{"compound": "CoVO3", "space_group": "Cmcm", "method": "HSE06 hybrid DFT", "largest atomic spin magnetic moment [μ_B]": 2.639}